Simulation summary

r²SCAN+rVV10 gives the (110) face of La4N2Se3 (C2/c) (terminated by LaN over Se) an outward shift δz of outer La atoms with respect to mid-slab of 0.04 Å and an outward shift δz of outer N atoms with respect to mid-slab of -0.37 Å.

r²SCAN+rVV10 predicts that the (100) face of LaAgSb2 (P4/nmm) (terminated by LaAgSb2 over LaAgSb2) has a surface energy γ of 1.1 J/m2.

r²SCAN+rVV10 gives the (010) face of C4H6ClCuN10 (P2/c) (terminated by Cl over a half-occupied layer of H and 2 C, from the bulk band edges) an E_vac − E_CBM of 5.4 eV.

r²SCAN+rVV10 gives the (103) face of SrSn4Te5 (Immm) (terminated by a half-occupied layer of SrTe over SnTe, from the bulk band edges) an E_vac − E_CBM of 3.5 eV.